Task: estimate the r2SCAN+rVV10 result for SnHfO₃ (No. 148) (at T = 600 K).
Answer: phonon frequency below which 50% of the heat is carried 35 cm⁻¹ and phonon frequency below which 90% of the heat is carried 97 cm⁻¹

Task: estimate the r2SCAN + SOC result for n-type conduction in o-phosphorus pentoxide.
Answer: absolute Seebeck coefficient S(T = 600 K) at doping level N = 1e+18 cm⁻³ -506 μV K⁻¹, absolute Seebeck coefficient S(T = 600 K) at doping level N = 1e+19 cm⁻³ -310 μV K⁻¹ and absolute Seebeck coefficient S(T = 600 K) at doping level N = 1e+20 cm⁻³ -134 μV K⁻¹

Task: estimate the HSE06 + SOC result for n-type conduction in GaCdPS (No. 160).
Answer: maximum PF/τ at 300 K 1.5 ×10¹⁰ W/(m K² s), maximum PF/τ at 600 K 5.2 ×10¹⁰ W/(m K² s) and maximum PF/τ at 900 K 18 ×10¹⁰ W/(m K² s)

Task: estimate the DFT (r2SCAN) result for CaTi₂O₁₀P₂ (No. 43).
Answer: maximum polar LO phonon wavenumber 1143 cm⁻¹

Q: What does r2SCAN+rVV10 give for InBiBa₂S₅ (No. 36) (at T = 300 K)?
A: The frequency below which phonons contribute 50% of κL in 100 nm grains is 45 cm⁻¹ and the frequency below which phonons contribute 90% of κL in 100 nm grains is 108 cm⁻¹.

Task: estimate the r2SCAN+U result for norrishite (Mn₂LiKSi₄O₁₂) (at T = 300 K).
Answer: κL,a 8.3 W/m·K, lattice contribution to the b-axis thermal conductivity 8.2 W/m·K and c-axis phonon thermal conductivity kph 1.0 W/m·K

Task: estimate the DFT (r2SCAN) result for Os₂ErSi₂ (No. 139).
Answer: ħω_ph at 50% of cumulative ρ(77 K) 12 meV

Task: estimate the r2SCAN + SOC result for holes in In₂SrBa₂As₄ (No. 12) (remark: The undoped crystal's own electrons and holes change the coefficient by 10 μV/K or more up to 10¹⁸ per cm³ at 600 K and up to 10¹⁹ at 900 K, and the second set's often at heavier doping and lower temperature too. Those values, of which some even have their sign reversed, hang on the gap, and on giving electrons and holes the same relaxation time. r2SCAN usually makes a gap too narrow. HSE06 gives these bands a gap of 0.73 eV).
Answer: maximum PF/τ at 300 K 7.3 ×10¹⁰ W/(m K² s), maximum PF/τ at 600 K 20 ×10¹⁰ W/(m K² s) and maximum PF/τ at 900 K 31 ×10¹⁰ W/(m K² s)

Task: estimate the PBEsol on HSE06 bands + SOC result for holes in wurtzite gallium nitride.
Answer: drift mobility μd at T = 300 K 61 cm²/(V s), μw (300 K) 180 cm²/(V s), diffusion coefficient D at 300 K 1.6 cm²/s, transport relaxation time τ at 300 K 53 fs, percent of resistivity from LA and TA phonons (rounded to the nearest 5%) 40 and conductivity effective mass at 300 K 1.5 m0

Task: estimate the r2SCAN + SOC result for n-type conduction in strontium zirconium selenide (SrZrSe₃) (No. 62) (remark: The undoped crystal's own electrons and holes change the coefficient by 10 μV/K or more up to 10¹⁹ per cm³ at 600 K and up to 10¹⁹ at 900 K, and the second set's often at heavier doping and lower temperature too. Those values hang on the gap, and on giving electrons and holes the same relaxation time. r2SCAN usually makes a gap too narrow. HSE06 gives these bands a gap of 0.69 eV).
Answer: absolute Seebeck coefficient S(T = 900 K) at doping level N = 1e+18 cm⁻³ -17 μV K⁻¹, absolute Seebeck coefficient S(T = 900 K) at doping level N = 1e+19 cm⁻³ -193 μV K⁻¹, absolute Seebeck coefficient S(T = 900 K) at doping level N = 1e+20 cm⁻³ -206 μV K⁻¹ and absolute Seebeck coefficient S(T = 900 K) at doping level N = 1e+21 cm⁻³ -61 μV K⁻¹

Task: estimate the DFT (r2SCAN) result for Al4TiO8 (C2/m).
Answer: average linear thermal expansion coefficient at 300 K 4.5 ×10⁻⁶ K⁻¹, mean CLTE, 300 K to 1000 K 6.3 ×10⁻⁶ K⁻¹, fully quasi-harmonic thermal expansion coefficient at 300 K 4.6 ×10⁻⁶ K⁻¹, average Gruneisen parameter at 300 K 0.89, thermal pressure coefficient at 300 K 2.4 MPa/K and relative volume increase due to zero-point motion 0.81 % of volume

Q: What does DFT (r2SCAN) give for Zn₂SrF₆ (No. 162)?
A: The vibrational contribution to the free energy at 50 K is 44 meV per atom, the vibrational contribution to the free energy at 100 K is 41 meV per atom, the vibrational contribution to the free energy at 200 K is 26 meV per atom, the vibrational contribution to the free energy at 298 K is 3 meV per atom, the vibrational contribution to the free energy at 600 K is -111 meV per atom and the vibrational contribution to the free energy at 1000 K is -320 meV per atom.

Q: What does r2SCAN + SOC give for Mo₂RuSe₄ (No. 2) (remark: The undoped crystal's own electrons and holes change the coefficient by 10 μV/K or more up to 10¹⁸ per cm³ at 600 K and up to 10¹⁹ at 900 K, and the second set's often at heavier doping and lower temperature too. Those values, of which some even have their sign reversed, hang on the gap, and on giving electrons and holes the same relaxation time. r2SCAN usually makes a gap too narrow. HSE06 gives these bands a gap of 0.85 eV)?
A: The 300 K undoped thermopower along the axis of third-highest σ is 207 μV K⁻¹, the 600 K undoped thermopower along the axis of third-highest σ is 76 μV K⁻¹ and the 900 K undoped thermopower along the axis of third-highest σ is 57 μV K⁻¹.

Task: estimate the DFT (r2SCAN) result for TiPN₃ (No. 38) (at T = 600 K).
Answer: median phonon MFP for thermal transport 6.2 nm, median group speed of heat-conducting phonon modes 5.4 km s⁻¹ and median lifetime of heat-carrying phonons 0.95 ps

Task: estimate the r2SCAN+rVV10 result for HfTiS4 (C2/m).
Answer: per-axis rms displacement of Hf atoms from equilibrium at 298 K 0.094 Å, per-axis rms displacement of Ti atoms from equilibrium at 298 K 0.123 Å and per-axis rms displacement of S atoms from equilibrium at 298 K 0.087 Å

Q: What does r2SCAN + SOC give for AgZnInTe3 (Cm) (remark: The undoped crystal's own electrons and holes change the coefficient by 10 μV/K or more up to 10¹⁸ per cm³ at 600 K and up to 10¹⁹ at 900 K, and the second set's often at heavier doping and lower temperature too. Those values hang on the gap, and on giving electrons and holes the same relaxation time. r2SCAN usually makes a gap too narrow. HSE06 gives these bands a gap of 0.87 eV)?
A: The intrinsic Seebeck coefficient at 300 K is -465 μV K⁻¹, the intrinsic Seebeck coefficient at 600 K is -253 μV K⁻¹ and the intrinsic Seebeck coefficient at 900 K is -176 μV K⁻¹.